First-principles data

Formula, Symmetry, Case, Theory, Remark, Result
α-quartz SiO2, P3221, "N on O's site, charge +1, spin 1, about C1 symmetry", DD-PBE0 on HSE06 geometries, "HSE06, which gave the structure, may spread the hole too far", total spin-up minus spin-down population of the N atoms 1.82 electrons; total spin-up minus spin-down population of the O atoms 0.18 electrons; total spin-up minus spin-down population of the Si atoms -0.01 electrons
cyclo[CH(CH2CH3)CH2CH2CH2CH2] adsorbed on the mixed Ru/Si-terminated (110) surface of CsCl-type RuSi, -, -, optB88-vdW//rev-vdW-DF2, the same calculation in rev-vdW-DF2 missed its lab check on binding energies, "G_ads (harmonic), 10 Pa, 200 °C 0.42 eV; G_ads (harmonic), 10 Pa, 300 °C 0.69 eV; G_ads (harmonic), 10 Pa, 400 °C 0.96 eV"
Si(001)-(2×1):H surface (termination intact outside the sites involved), -, "band of the antisymmetric deformation of SiH3 bonded to Ge (mixed with the antisymmetric deformation of SiH3 bonded to Si; 2 modes per cell) at the reacting site after the step Si2H6(g) → SiH3* + SiH3* (at the two atoms of one dimer (bare Si and bare Ge)), A_cell = 2.4 nm²", r2SCAN+rVV10, the product may have lower forms, contribution of the assigned motion to the band 56 %
one F atom replacing one O atom in amorphous In-Ga oxide (In:Ga atomic ratio 1:5), -, "O site, first coordination shell in the undefected structure: 3 Ga at 1.87, 1.91, 1.92 Å", DD-PBE0, a learned potential made the glass; not checked against measurements; one site in one model; includes a lasting rearrangement of the glass, trap depth Ec − Et (+/-) -0.24 eV
am-Al2O3 with a surface OH concentration of 7.2 per nm², -, "C atom (bonded to O and Co; one of 2 alike) of intact adsorbed CoCp(CO)2, surface coverage 0.90 nm⁻²", HSE06 ΔSCF on r2SCAN+rVV10 geometries, "not checked against measurements; one small patch, and a learned potential made the glass; the surface is metastable, as it has a lower form", core-level C 1s binding-energy shift (relative to C bonded to O and Co in gaseous CoCp(CO)2) 0.12 eV
a free-standing (-111) film of 10 cation layers cut from monoclinic (P21/c) ZrO2, -, bare, r2SCAN+rVV10, not checked against measurements, average bond length of 2-fold coordinated surface O 1.98 Å; avg. Bader charge of surface O (CN = 2) -1.21 e; average bond length of 3-fold coordinated surface O 2.15 Å; avg. Bader charge of surface O (CN = 3) -1.34 e; average bond length of 4-fold coordinated surface O 2.20 Å; avg. Bader charge of surface O (CN = 4) -1.36 e
reaction Ti(CH3CH(CH3)O)4* + H* → Ti(CH3CH(CH3)O)3* + CH3CH(CH3)OH* on Si-terminated C54-TiSi2(111), -, -, rev-vdW-DF2, "this method missed its lab check; the saddle is only one stage's, and another may be higher; DFT didn't follow the whole path", reaction barrier referenced to the separately adsorbed reactants 1.72 eV
a-InGaZnO4 obtained at a quenching rate of 270 K ps⁻¹, -, "O atom (bonded to 1 In and 3 Zn; 3.84 Å from the defect) at interstitial H (charge +1; as a hydroxyl; nearest metals Zn at 2.2 Å, Ga at 2.4 Å, Zn at 2.6 Å, Zn at 2.7 Å and In at 2.7 Å)", DFT (r2SCAN), "not checked against measurements; a learned potential made the glass; without the cell's charged background, about 0.2 eV higher per unit of positive charge; with the core hole its sign may differ", initial-state O 1s core-level binding energy shift relative to the O average in the defect-free film 0.40 eV; initial-state ΔBE(O 1s) vs. the same atom without the defect 0.24 eV
Si–N scission of a water-solvated silicon nitride cluster (Si(NH2)3-NH2) by HF in combination with the H3O⁺ cation, -, "explicit solvation by 3 extra waters, 1 molar etchant in preassociated form, associative channel", r2SCAN-D4/SMD//B3LYP-D4, this method missed its lab check, "ΔG(separated reactants → adduct IM3) at 25 °C -123.3 kJ/mol; ΔG(separated reactants → adduct Int4) at 25 °C -117.1 kJ/mol; free energy ΔG at 25 °C of transition state 4 (formation of the Si-F bond) relative to the free reactants -89.5 kJ/mol; relative Gibbs energy of intermediate 5 (adduct, 25 °C, separated reactants = 0) -162.9 kJ/mol; ΔG(isolated reactants → adduct IM6) at 25 °C -164.5 kJ/mol; free energy of TS5 (Si-N bond breaking) at 25 °C with respect to the separated reactants -136.4 kJ/mol"
gaseous ReO(OMe), -, name: methoxooxorhenium, ωB97X-D3(BJ), -, ZPE correction 1.223 eV; harmonic wavenumber of the lowest-frequency vibration 74 cm-1; highest normal-mode frequency (harmonic) 3153 cm-1
loss of Cl from Al(CH3CH(CH2)CH3)Cl* to form Al(CH3CH(CH2)CH3)* and Cl* on the mixed Al/Ir termination of IrAl(110), -, -, r2SCAN+rVV10//rev-vdW-DF2, this method puts whole depositions too far uphill, "surface reaction energy ΔE, each adsorbate in its own cell 0.04 eV"
amorphous TiO2 film surface with an areal OH density of 4.1/nm², -, "reaction Ru(tmm)(CO)3 → Ru(tmm)(CO)2* + CO (Ru(tmm)(CO)3 = tricarbonyl(trimethylenemethane)ruthenium) at a full inhibitor layer of acetylacetone (enol) (bound by Hacac + OH* → C5H7O2* + H2O; 2.0 per nm²), less one molecule per cell,, 1.46 nm² slab cell, gas phase at 10 Pa", transition-state theory on rev-vdW-DF2//r2SCAN+rVV10, "not checked against measurements; from a constrained structure, not a true saddle; one patch of a glass that a learned potential made; with estimated vibrations", "log10 of the net turnover frequency in s⁻¹ at 150 °C, neglecting competing reactions -15.4; log10 of the net turnover frequency in s⁻¹ at 250 °C, neglecting competing reactions -12.6; log10 of the net turnover frequency in s⁻¹ at 350 °C, neglecting competing reactions -10.7"
monoclinic HfO2, P2_1/c, "Y-for-Hf substitution, charge 0, spin 1/2, about C1 symmetry, nucleus: O with 3 Hf at 2.05 to 2.16 Å, 2.62 Å from the atom with the most spin", hybrid DFT (HSE06), "a lower, rearranged state exists", principal component of A(¹⁷O) with the smallest absolute value -0.16 MHz; ¹⁷O principal hyperfine coupling constant (middle by magnitude) -0.31 MHz; principal component of A(¹⁷O) with the largest absolute value -44.1 MHz; A_iso^core(¹⁷O) 12.3 MHz
ZrAl, Cmcm, Zr on Al's site paired with one Al vacancy, DFT (r2SCAN), this method missed its lab check on diffusion in compounds; uses lower magnetic states in which it wasn't relaxed, "a-axis diffusion barrier 1.84 eV; Ea for diffusion ∥ a, including the formation energy, stoichiometric material at 300 °C 5.04 eV; migration barrier along c 0.97 eV; Q∥c (formation plus migration), stoichiometric crystal at 300 °C 4.16 eV"
the reaction NH* → H* + N* on Ru(10-15), -, -, optB88-vdW//rev-vdW-DF2, the same calculation in rev-vdW-DF2 missed its lab check, activation energy from the adsorbed reactant 1.06 eV
"Mo/Ru(2 ML)/Ir(111) (single adatom, pseudomorphic film)", -, -, RPBE, the same calculation in r2SCAN+rVV10 missed its lab check on metal adatoms; the added element's arrangement is assumed, ΔE_ads from the free atom (negative = exothermic) -4.789 eV
antipolar orthorhombic (Pbca) HfO2 with Ti on 18.8% of the cation sites, -, "stress-free, one quasi-random Hf26Ti6O64 cell", DFT (LDA), not checked against measurements, calculated bandgap energy (counting any defect levels) 2.70 eV
the gas-phase dissociative electron attachment e⁻ + BEtCl → BCl + C2H5⁻, -, -, ωB97M-V//ωB97X-D3(BJ), not checked against measurements, thermochemical threshold Eth(0 K) 2.78 eV
"anion dissociation (CFClI⁻ → CFCl⁻ + I, gas phase)", -, -, ωB97M-V//ωB97X-D3(BJ), not checked against measurements, dissociation energy at 0 K 2.42 eV
the gas-phase reaction Hf(CH3O)3Cp + Si(OH)2(OSiH3)2 → Hf(OSi(OH)(OSiH3)2)(CH3O)3 + CpH, -, second reactant: a molecular model of a geminal silanol; surface modeled: silica, PBE0-D3(BJ)//ωB97X-D3(BJ), not checked against measurements, "ΔH‡ (298 K, singlet path, vs. separated reactants) 10.8 kJ/mol"
gas-phase ion-pair formation e⁻ + SiH3(iPr) → SiH3⁻ + iPr⁺ + e⁻, -, -, ωB97M-V//ωB97X-D3(BJ), not checked against measurements, thermochemical threshold Eth(0 K) 9.25 eV
AlSb, F-43m, "Sn-for-Sb substitution, [defect] = 1×10²⁰ cm⁻³, q = -1, ignoring scattering from mobile carriers", r2SCAN + T-matrix and Boltzmann transport, this method missed its lab check on dopants that give free carriers; the defect's scattering is probably a little low; the change in the bonds probably reaches beyond the atoms calculated, ⟨τph-def⁻¹⟩ at 0.5 THz 0.0045 ns⁻¹; ⟨τph-def⁻¹⟩ at 1 THz 0.082 ns⁻¹; ⟨τph-def⁻¹⟩ at 1.5 THz 1.3 ns⁻¹; ⟨τph-def⁻¹⟩ at 2 THz 12 ns⁻¹; ⟨τph-def⁻¹⟩ at 3 THz 12 ns⁻¹
amorphous oxide with a metal composition of In:Ga:Zn = 2:3:1, -, "O atom (bonded to 2 Ga and 1 Zn at 1.85 to 1.97 Å), non-defective cell, melt-quench realization 1", r2SCAN with semicore states, such values missed their lab check; a learned potential made the glass, NQCC C_Q for ¹⁷O 5.46 MHz
"AlN (wurtzite), In content 16.7% of all cation sites, adjacent basal planes filled in turn by In", -, fully relaxed Al40In8N48 supercell, DFT (LDA), -, "static k value perpendicular to the c-axis at fixed strain 8.80; static dielectric constant parallel to c at constant strain, ε∥^S 9.97"
wurtzite Al0.75Sc0.25N with Lu on 2.08% of the cation sites, -, "stress-free, one quasi-random Al35Sc12LuN48 cell, single domain", DFT (PBEsol), not checked against measurements, elastic stiffness C11 306 GPa; elastic stiffness C12 144 GPa; elastic stiffness C13 128 GPa; elastic stiffness C33 221 GPa; elastic stiffness C44 96 GPa
amorphous HfO2 film with Ti3AlC(001) top and bottom electrodes, -, Al atom (bonded to 8 Ti at 2.85 to 3.13 Å and 1 Hf at 3.30 Å; 1.7 Å from the defect's centre; in the electrode's outer plane) at an O vacancy (1.8 Å into the amorphous HfO2 from the electrode's outer plane) in a stack, r2SCAN ΔSCF, atoms' shifts narrowly missed their lab check; one small model of the interface; the stack's own moments are left out; the frozen core made Al's shifts 12% off in test molecules, Al 2p BE shift vs. the same atom without the defect -0.42 eV
amorphous SiOCN network in which 11% of the atoms are hydrogen (simulation cell Si40O40N18C10H14), -, "one H2O molecule, one amorphous cell, at the diffusion path's bottleneck, nearest atom 3.09 Å from its center in the gas-free matrix, minimum penetrant–matrix distance H–O 2.18 Å", r2SCAN+rVV10, "not checked against measurements; the glass is a bond-switching model; for the intact gas, which may also react with the glass; the top is approximate, as no saddle converged", "Ea for permeation (highest transition state on the easiest route through the glass vs. the free gas) -0.46 eV; bottleneck energy of the easiest diffusion path through the glass, relative to the most stable site 0.34 eV; ZPE correction to the activation energy of permeation 0.06 eV"
aqueous oxidation of the Si-Si bond of SiH3-SiH3 (a cluster model of silicon) by peracetic acid with HF, -, "3 additional explicit water molecules, 1 M preassociated etchant, single-step oxidation", ωB97M-V/SMD//B3LYP-D4, this method missed its lab check, "Gibbs energy change ΔG for forming the prereaction complex from the separated reactants at 25 °C 28.6 kJ/mol; Gibbs energy of the transition state relative to the separated reactants (2 Si-O bonds form, Si-Si breaks, O-O breaks and 4 H transfers, 25 °C) 120.9 kJ/mol; relative free energy of the product complex (PC) at 25 °C, with the sum of the isolated reactants set to zero -482.2 kJ/mol"
gas-phase dissociative electron attachment e⁻ + InMe2(iBu) → InMe2⁻ + iBu, -, -, B2GP-PLYP-D3(BJ)//ωB97X-D3(BJ), not checked against measurements, thermochemical threshold Eth(0 K) 1.32 eV
gaseous BMe3(OH2), -, name: aquatrimethylboron, B2GP-PLYP-D3(BJ)//ωB97X-D3(BJ), not checked against measurements; the ion is at best metastable; a dipole-bound anion wouldn't show in this basis, adiabatic electron affinity (optimised anion fragmented but still loosely held together) -0.59 eV
free-standing (111) slab of polar orthorhombic (Pca21) Hf0.5Zr0.5O2 with 8 cation layers, -, "polar axis c, Hf and Zr in alternate planes, in-plane lattice relaxed, with areas as cut, bare", LDA on r2SCAN+rVV10 geometries, not checked against measurements; includes the effect of the field from its faces' net charge, "surface excess energy per unit area relative to the parent crystal, averaged over both sides 1.633 J/m2; ΔE vs. bulk monoclinic (P21/c) 332.5 meV per cation"
"one Fe atom on a perfect, vacancy-free 1H-MoS2 ML sheet (freestanding)", -, in its adsorbed configuration, r2SCAN+rVV10, this method missed its lab check, distance from the sheet's mid-plane 2.50 Å